RPBE//rev-vdW-DF2 run on SiHBr3* → SiHBr2* + Br* on the Si-terminated tetragonal MoSi2(112) surface finished: TS energy vs. gas-phase reactant = 0.81 eV
RPBE//rev-vdW-DF2 run on reaction Ru(C2H5)Cp(CO)2* → Ru(cyclo[CCHCHCHCH])(C2H5)(CO)2* + H* on Ru(10-15) precovered with 8.9 NH per nm², A = 1.69 nm² finished: TS energy vs. gas-phase reactant = 2.38 eV
RPBE//rev-vdW-DF2 run on the reaction H2O* → OH* + H* on Rh(111) precovered with 7.9 O per nm², 1.01 nm² cell (remark: the barrier may be too high, as the path starts above the reactants' lowest state; the layer rearranges into a higher form than its reference, and a lower one may exist; the search may have missed a lower arrangement of the layer) finished: TS energy vs. gas-phase reactant = 2.15 eV, ΔETS relative to the clean surface (gas-phase reference for both) = 1.22 eV
optB88-vdW//rev-vdW-DF2 run on reaction MoCp(CO)2(NO)* → MoCp(CO)2* + NO* on Mo(110) precovered with 1.7 (Cp) per nm², A = 1.75 nm² (remark: the same calculation in rev-vdW-DF2 missed its lab check on clean surfaces' barriers; the barrier may be too high, as the path starts above the reactants' lowest state) finished: TS energy vs. gas-phase reactant = -5.44 eV
optB88-vdW//rev-vdW-DF2 run on the reaction Ir(MeCp)(chd)* → Ir(chd)* + (MeCp)* on Ir(111) precovered with 3.7 NH per nm², 1.61 nm² cell, chd: 1,3-cyclohexadiene (remark: the same calculation in rev-vdW-DF2 missed its lab check on clean surfaces' barriers; the search may have missed a lower arrangement of the layer; any barrier to entering the layer is left out; DFT didn't follow the whole path) finished: TS energy vs. gas-phase reactant = -0.03 eV
optB88-vdW//rev-vdW-DF2 run on reaction Cu(acac)2* → Cu(acac)* + acac* on Al-terminated θ-CuAl2(001) precovered with 15.9 Al per nm², 1.83 nm² cell, acac: acetylacetonate (remark: the same calculation in rev-vdW-DF2 missed its lab check on clean surfaces' barriers; the saddle is mainly another motion than the bond's breaking) finished: TS energy vs. gas-phase reactant = -4.52 eV